r²SCAN gives an O atom (bonded to 2 In and 1 Zn; 3.70 Å from the defect) at an O vacancy holding two H (charge +2; as one H on metal and a hydroxyl; the missing O was bonded to 3 In and 1 Zn; nearest metals Zn at 1.8 Å, In at 2.1 Å, In at 2.4 Å, In at 2.4 Å and Ga at 3.8 Å) in amorphous In-Ga-Zn oxide (In:Ga:Zn = 2:1:1) (remark: not checked against measurements; a learned potential made the glass; without the cell's charged background, about 0.2 eV higher per unit of positive charge; with the core hole its sign may differ) an initial-state O 1s core-level binding energy shift relative to the O average in the defect-free film of 0.30 eV and an initial-state ΔBE(O 1s) vs. the same atom without the defect of -0.01 eV.

r²SCAN gives an O atom (bonded to 1 In and 3 Zn; 3.84 Å from the defect) at interstitial H (charge +1; as a hydroxyl; nearest metals Zn at 2.2 Å, Ga at 2.4 Å, Zn at 2.6 Å, Zn at 2.7 Å and In at 2.7 Å) in InGaZnO<sub>4</sub> (amorphous, quench rate = 270 K/ps) (remark: not checked against measurements; a learned potential made the glass; without the cell's charged background, about 0.2 eV higher per unit of positive charge; with the core hole its sign may differ) an initial-state O 1s core-level binding energy shift relative to the O average in the defect-free film of 0.40 eV and an initial-state ΔBE(O 1s) vs. the same atom without the defect of 0.24 eV.